Computed values

## Mn3Si (Fm-3m), (100) surface, ending in 2 Mn over MnSi
DFT (r2SCAN) results
work function Φ: 3.82 eV

## ordered CdGeAs0.5P1.5 (C2, monoclinic), (11-1) facet, terminated by CdP over Ge, from the bulk band edges
DFT (r2SCAN) results
IP: 5.19 eV

## γ-silicon nitride (Fd-3m, cubic), silicon self-interstitial
r2SCAN with HSE06 band edges results
(4+/2+) transition level above the valence band: 2.31 eV
(4+/2+) transition level below the conduction band: 2.44 eV
(2+/0) transition level above the valence band: 3.87 eV
(2+/0) transition level below the conduction band: 0.88 eV
(0/2−) transition level above the valence band: 4.54 eV
(0/2−) transition level below the conduction band: 0.21 eV

## La5MnOs3O16 (P-1), (010) surface, ending in 2 O over 2 O and OsO, from the bulk band edges
hybrid DFT (HSE06) results
IP: 6.35 eV

## ZnTi2B2 (Cmmm, orthorhombic), (001) facet, terminated by ZnB2 over 2 Ti and, on the other side, terminated by 2 Ti over ZnB2
DFT (r2SCAN) results
average surface energy: 3.09 J m-2
mean surface stress (fxx + fyy)/2 (tension positive): 1.2 N/m

## La2Si3O9 (C2/m, monoclinic), (11-2) facet, terminated by O over O and 2 O
DFT (r2SCAN) results
position of filled surface states above the valence band edge: 0.38 eV
E_CBM − ESS (lowest unoccupied surface state): 0.10 eV
average surface stress (fxx + fyy)/2 (positive in tension): 0.7 N/m

## InGaZnO4 (P2/m), N on O's site next to a vacancy of In, an ordered alloy
hybrid DFT (HSE06) results
remark: N_O–v_In(+4) may not be converged; N_O(+4) may not be converged; the host may rearrange around v_In(0)
association energy ((N(O)–V(In))⁴⁺ from N(O)⁴⁺ + V(In)⁰, energy released on pairing): 5.46 eV

## GaZn2PN4 (I-4, tetragonal), (001) facet, terminated by a half layer of N over ZnGa, from the bulk band edges
hybrid DFT (HSE06) results
IP: 6.05 eV

## TaBO4 (I41/amd), B and Ta on each other's sites, charge: 0
DFT (r2SCAN) results
remark: ends as another defect, in which an exchanged atom lies far from the site that it was given
formation energy of a close antisite pair: 6.86 eV

## KAlH4P4O14 (P-1), (010) surface, ending in half a plane of KH2 over O, from the bulk band edges
hybrid DFT (HSE06) results
electron affinity (EA): -0.38 eV

## alpha-Al2O3 (R-3c), Ge on Al's site next to Mg on Al's site
hybrid DFT (HSE06) results
remark: some electrons of Ge_Al–Mg_Al(-4) may be the host's own; some electrons of Ge_Al(-3) may be the host's own
association energy ((Ge(Al)–Mg(Al))⁴⁻ from Ge(Al)³⁻ + Mg(Al)⁻, energy released on pairing): -0.95 eV

## NaKTe (Pnma, orthorhombic), tellurium self-interstitial
r2SCAN+rVV10 with HSE06 band edges results
number of unpaired electrons (q = +2): 0.00
number of unpaired electrons (q = +1): 1
number of unpaired electrons (q = 0): 0.00
number of unpaired electrons (q = -2): 0.00